Computed values

When Fe5S6 (space group P-31c) is calculated with GGA-PBEsol, the density is 5.625 g/cm³, the mean distance to the nearest neighbour is 2.211 Å, the lattice constant a is 5.711 Å, the lattice constant c is 9.858 Å and the mean distance from the Fe site to its 6 nearest neighbours is 2.265 Å.
When Ba2CoNiN2 (space group Pmmm) is calculated with GGA-PBEsol, the density is 6.485 g/cm³, the mean distance to the nearest neighbour is 2.106 Å, the lattice constant a is 3.555 Å, the lattice constant b is 3.562 Å, the lattice constant c is 8.498 Å and the mean distance from the Ni site to its 2 nearest neighbours is 1.781 Å.
When Cs3Cl2Br (space group P-3m1) is calculated with GGA-PBEsol, the density is 3.551 g/cm³, the mean distance to the nearest neighbour is 3.481 Å, the lattice constant a is 4.945 Å, the lattice constant c is 12.14 Å and the mean distance from the Cs site to its 6 nearest neighbours is 3.500 Å.
We ran GGA-PBEsol on CuHfF6 (space group R-3) and found that its density is 4.834 g/cm³, its mean distance to the nearest neighbour is 1.993 Å, its lattice constant a is 5.534 Å, its lattice constant c is 13.83 Å and its mean distance from the Cu site to its 6 nearest neighbours is 2.002 Å.
We ran r²SCAN on MoPtTi (space group Cmmm) and found that its density is 12.09 g/cm³, its mean distance to the nearest neighbour is 2.692 Å, its lattice constant a is 3.610 Å, its lattice constant b is 12.54 Å, its lattice constant c is 4.115 Å and its mean distance from the Ti site to its 12 nearest neighbours is 2.824 Å.
We ran r²SCAN on Ti2Ta2Ru2Co3Ni3 (space group Cm) and found that its density is 10.77 g/cm³, its mean distance to the nearest neighbour is 2.454 Å, its lattice constant a is 8.181 Å, its lattice constant b is 4.736 Å, its lattice constant c is 8.501 Å and its β of the conventional cell is 108.6 °.
We ran GGA-PBEsol on LaCo2P (space group Cmmm) and found that its density is 7.688 g/cm³, its mean distance to the nearest neighbour is 2.436 Å, its lattice constant a is 3.761 Å, its lattice constant b is 16.87 Å, its lattice constant c is 3.920 Å and its mean distance from the Co site to its first shell of neighbours is 2.298 Å.
When RhNiPt2Al4 (space group Imm2) is calculated with r²SCAN, the density is 10.15 g/cm³, the mean distance to the nearest neighbour is 2.567 Å, the lattice constant a is 5.934 Å, the lattice constant b is 5.964 Å, the lattice constant c is 12.20 Å and the mean distance from the Pt site to its first shell of neighbours is 2.677 Å.
We ran GGA-PBEsol on LiHfRhSn (space group F-43m) and found that its density is 10.47 g/cm³, its mean distance to the nearest neighbour is 2.758 Å, its lattice constant a is 6.368 Å and its mean distance from the Hf site to its 8 nearest neighbours is 2.758 Å.
When C16H12N8Se2 (space group P-1) is calculated with HSE06+D3, the density is 1.912 g/cm³, the mean distance to the nearest neighbour is 1.193 Å, the lattice constant a is 5.590 Å, the lattice constant b is 7.806 Å, the lattice constant c is 9.837 Å and the mean distance from the Se site to its 2 nearest neighbours is 1.871 Å.
When ZrTeFI (space group R3m) (R3m configuration, 55% heteroatomic pairs) is calculated with HSE06+D3, the density is 5.978 g/cm³, the mean distance to the nearest neighbour is 2.622 Å, the lattice constant a is 7.866 Å and the lattice constant c is 22.69 Å.
When Hf3MoC2N2 (space group R-3m) is calculated with r²SCAN, the density is 12.41 g/cm³, the mean distance to the nearest neighbour is 2.234 Å, the lattice constant a is 3.191 Å, the lattice constant c is 31.10 Å and the mean distance from the Mo site to its 6 nearest neighbours is 2.227 Å.
When Ta4Co (space group Ibam) is calculated with r²SCAN, the density is 15.43 g/cm³, the mean distance to the nearest neighbour is 2.543 Å, the lattice constant a is 5.909 Å, the lattice constant b is 11.71 Å, the lattice constant c is 4.870 Å and the mean distance from the Ta site to its first shell of neighbours is 2.963 Å.
When Sr2SnP2 (space group Immm) is calculated with r²SCAN, the density is 4.589 g/cm³, the mean distance to the nearest neighbour is 2.788 Å, the lattice constant a is 4.429 Å, the lattice constant b is 6.342 Å, the lattice constant c is 9.171 Å and the mean distance from the P site to its 9 nearest neighbours is 3.068 Å.
When ZrNbTi2Si4 (space group Pmmm) is calculated with r²SCAN, the density is 5.176 g/cm³, the mean distance to the nearest neighbour is 2.625 Å, the lattice constant a is 3.679 Å, the lattice constant b is 4.512 Å, the lattice constant c is 7.580 Å and the mean distance from the Nb site to its 12 nearest neighbours is 2.812 Å.
When Cu2AlGaSSe3 (space group P1) is calculated with r²SCAN, the density is 4.906 g/cm³, the mean distance to the nearest neighbour is 2.328 Å, the lattice constant a is 5.523 Å, the lattice constant b is 5.533 Å, the lattice constant c is 6.696 Å and the mean distance from the Cu site to its 4 nearest neighbours is 2.388 Å.
When WPt3Se8 (space group C2/m) is calculated with r2SCAN+rVV10, the density is 8.957 g/cm³, the mean distance to the nearest neighbour is 2.523 Å, the lattice constant a is 10.90 Å, the lattice constant b is 7.430 Å, the lattice constant c is 8.412 Å and the β of the conventional cell is 130.3 °.
When BaPbMo2O8 (space group I-4) is calculated with HSE, the density is 5.755 g/cm³, the mean distance to the nearest neighbour is 1.919 Å, the lattice constant a is 5.550 Å, the lattice constant c is 12.45 Å and the mean distance from the Ba site to its 8 nearest neighbours is 2.741 Å.
We ran GGA-PBEsol on Pt5Cu (space group P-6m2) and found that its density is 19.72 g/cm³, its mean distance to the nearest neighbour is 2.672 Å, its lattice constant a is 2.712 Å, its lattice constant c is 13.73 Å and its mean distance from the Pt site to its 12 nearest neighbours is 2.757 Å.
When CrAu2Ni (space group I-4m2) is calculated with GGA-PBEsol, the density is 14.51 g/cm³, the mean distance to the nearest neighbour is 2.704 Å, the lattice constant a is 3.825 Å, the lattice constant c is 7.897 Å and the mean distance from the Au site to its 12 nearest neighbours is 2.734 Å.
We ran GGA-PBEsol on SrWF6 (space group Fm-3m) (initial symmetry I4/m) and found that its density is 3.871 g/cm³, its mean distance to the nearest neighbour is 2.019 Å, its lattice constant a is 8.713 Å and its shortest distance from W to another atom is 1.966 Å.
We ran r²SCAN on Sn7C2Si5 (space group R3m) and found that its density is 4.940 g/cm³, its mean distance to the nearest neighbour is 2.353 Å, its lattice constant a is 4.047 Å, its lattice constant c is 70.76 Å and its mean distance from the C site to its 4 nearest neighbours is 2.327 Å.
We ran GGA-PBEsol on CaFe2B2 (space group I4/mmm) and found that its density is 4.568 g/cm³, its mean distance to the nearest neighbour is 2.174 Å, its lattice constant a is 3.592 Å, its lattice constant c is 9.769 Å and its mean distance from the Ca site to its 16 nearest neighbours is 3.033 Å.
When hexagonal close-packed Nb is calculated with r²SCAN, the density is 8.337 g/cm³, the mean distance to the nearest neighbour is 2.857 Å, the lattice constant a is 2.857 Å, the lattice constant c is 5.235 Å and the mean distance from the Nb site to its 12 nearest neighbours is 2.976 Å. Experiment gives Nb (bcc, Im-3m) a density of 8.6 g/cm³ (293 K).
We ran GGA-PBEsol on Nb5WMn4 (space group P4/mmm) and found that its density is 9.978 g/cm³, its mean distance to the nearest neighbour is 2.648 Å, its lattice constant a is 3.064 Å, its lattice constant c is 15.39 Å and its mean distance from the W site to its 8 nearest neighbours is 2.734 Å.
We ran r²SCAN on Au2Cu2SnBi (space group Cmmm) and found that its density is 12.22 g/cm³, its mean distance to the nearest neighbour is 2.700 Å, its lattice constant a is 6.002 Å, its lattice constant b is 12.68 Å and its lattice constant c is 6.059 Å.
We ran r²SCAN on IrCo (space group Pm-3m) (remark: not the ground state) and found that its density is 15.86 g/cm³, its mean distance to the nearest neighbour is 2.575 Å, its lattice constant a is 2.974 Å and its mean distance from the Co site to its 8 nearest neighbours is 2.575 Å.
When Mo5SSe4Te5 (space group P3m1) is calculated with r2SCAN+rVV10, the density is 7.101 g/cm³, the mean distance to the nearest neighbour is 2.619 Å, the lattice constant a is 3.418 Å, the lattice constant c is 33.87 Å and the mean distance from the Mo site to its 6 nearest neighbours is 2.631 Å.
We ran GGA-PBEsol on Au2ZnSiS4 (space group I-4) and found that its density is 6.418 g/cm³, its mean distance to the nearest neighbour is 2.254 Å, its lattice constant a is 5.522 Å, its lattice constant c is 10.45 Å and its mean distance from the Au site to its 4 nearest neighbours is 2.472 Å.
When Ir2Pd2CoNi3Si4 (space group Pmm2) is calculated with r²SCAN, the density is 10.61 g/cm³, the mean distance to the nearest neighbour is 2.314 Å, the lattice constant a is 3.502 Å, the lattice constant b is 7.005 Å and the lattice constant c is 6.029 Å.
When CdMoF6 (space group R-3) is calculated with GGA-PBEsol, the density is 4.345 g/cm³, the mean distance to the nearest neighbour is 1.988 Å, the lattice constant a is 5.387 Å, the lattice constant c is 14.71 Å and the mean distance from the Cd site to its 6 nearest neighbours is 2.225 Å.
We ran HSE on Sr3Y2MoO9 (space group P-3m1) and found that its density is 5.094 g/cm³, its mean distance to the nearest neighbour is 2.160 Å, its lattice constant a is 5.962 Å, its lattice constant c is 7.208 Å and its mean distance from the Sr site to its 12 nearest neighbours is 2.983 Å.